When the gas-phase dissociative electron attachment e⁻ + 1-C6H12 → CH2CHCH2CH2CH2 + CH3⁻ (parent molecule: 1-hexene) is calculated with B2GP-PLYP-D3(BJ)//ωB97X-D3(BJ) (remark: not checked against measurements), the thermodynamic energy threshold E_thr at 0 K is 3.72 eV.
When substitutional N on the O site in amorphous In-Ga-O (In:Ga = 1:5) (at an O site originally bonded to Ga at 1.85 Å, Ga at 1.86 Å, In at 2.18 Å) is calculated with HSE06 hybrid DFT (remark: a learned potential made the glass; not checked against measurements, and a related check on crystals missed; the RPA puts such levels lower in energy; one site in one model), the transition level (+1/−1) below E_c is 0.62 eV.
When an In atom (neighbours O at 2.06, 2.07, 2.12, 2.19 and 2.19 Å; nearest metal Ga at 2.90 Å; 4.53 Å from the defect) at an O vacancy (charge +1; the missing O was bonded to 2 In and 1 Ga; nearest metals Ga at 1.7 Å, In at 2.0 Å, In at 2.3 Å, Ga at 3.3 Å and Zn at 3.8 Å) in amorphous InGaZnO4 of low density (4.75 g/cm³) is calculated with LAK on r²SCAN geometries (remark: not checked against measurements; a learned potential made the glass; the isotropic part lacks core polarization; this form is never the stable one in HSE06), the isotropic hyperfine parameter a for In-115 is 46.9 MHz, the principal value of A(¹¹⁵In) with the smallest magnitude is 45.3 MHz, the principal value of A(¹¹⁵In) with the second-largest magnitude is 45.4 MHz and the principal value of A(¹¹⁵In) with the largest magnitude is 50.1 MHz.
We ran r2SCAN meta-GGA on an O atom (neighbours Ga at 1.83 Å (which has 4 O), Ga at 1.87 Å (4 O), Zn at 1.97 Å (4 O); 2.59 Å from the defect) at interstitial H (charge 0; as H on metal; nearest metals Zn at 1.9 Å, Ga at 2.7 Å, Ga at 3.0 Å, Ga at 3.2 Å and Zn at 3.4 Å) in non-crystalline In–Ga–Zn oxide with [In]:[Ga]:[Zn] = 1:2:1 (remark: a learned potential made the glass; the structure isn't a minimum in HSE06; this form is never the stable one in HSE06) and found that its isotropic component of the ¹⁷O hyperfine tensor is -33.7 MHz, its ¹⁷O hyperfine tensor eigenvalue closest to zero is -27.1 MHz, its ¹⁷O hyperfine principal value (intermediate in magnitude) is -27.4 MHz and its largest-magnitude principal value of the ¹⁷O hyperfine tensor is -46.6 MHz.